Calculated properties

At the transition-state theory on r²SCAN+rVV10 level, the reaction O-H* + HfCl4 → O-HfCl3* + HCl at a full inhibitor layer of dichlorodimethylsilane (bound by SiMe2Cl2 + H* → SiC2H6Cl* + HCl; 3.3 per nm²), less one molecule per cell, on amorphous HfO2 surface bearing 6.7 OH groups per nm² (1.19 nm² cell, gas at 10 Pa) (remark: not checked against measurements; one patch of a glass that a learned potential made; with estimated vibrations) shows a Arrhenius activation energy of the reaction from the adsorbed state (250 °C) of 1.17 eV, a log10 of the prefactor of the reaction from the adsorbed state in s⁻¹ (250 °C) of 13.1, a log10 of the rate constant of the reaction from the adsorbed state in s⁻¹ (250 °C) of 1.9, a log10 of the reverse rate constant in s⁻¹ (250 °C) of 8.7 and a log10 of the reaction probability per collision (250 °C) of -4.5.